Computed values

Ti6IrCo(100) surface [No. 139], 10.6 Å film / r2SCAN (remark: doubtful) / γ_surf 1.97 J/m2